compound & space group & functional & result \\
\hline
Ag2 Pd4 Pt5 & C2/m & DFT-r2SCAN & reflectance (450 nm) 65 %; reflectance (550 nm) 69 %; reflectance (633 nm) 72 %; reflectance (650 nm) 72 % \\
RhCu14Zn & Amm2 & DFT-r2SCAN & nearest neighbours (Cu–Cu) 2.52 Å; nearest neighbours (Rh–Zn) 2.54 Å \\
La2Y & Immm & DFT-r2SCAN & volume 35.6 Å³ per atom \\
RhPd9Pt2 & P4/mmm & DFT-r2SCAN & magnetisation 0.35 T; spin polarisation at Fermi level -41 % \\
Mn1 Te6 Ti2 & P$\bar{3}$m1 & r2SCAN+rVV10 & sizes of spin moments (with spin-orbit coupling, Mn) 3.55 μB; net spin moment (with spin-orbit coupling) 3.26 μB per formula unit \\
Mn3 Ni1 O12 Y4 & P$\bar{1}$ & r2SCAN+U & electrons per atom (filled shells, Y 4d) 1.2; band centre from the valence band top (filled shells, Y 4d) -4.40 eV; electrons per atom (filled shells, Ni 3d) 8.2; band centre from the valence band top (filled shells, Ni 3d) -4.07 eV; electrons per atom (filled shells, Mn 3d) 4.9; band centre from the valence band top (filled shells, Mn 3d) -4.54 eV \\
Rb2NaNpBr6 & P21/c & r2SCAN+U & band centre from the valence band top (filled shells, Br 4p) -2.35 eV \\
Al1 Ca1 Li1 Si2 & I$\bar{4}$m2 & DFT-r2SCAN & resistivity times mean free path along worst axis 30.9 ×10⁻¹⁶ Ω m² \\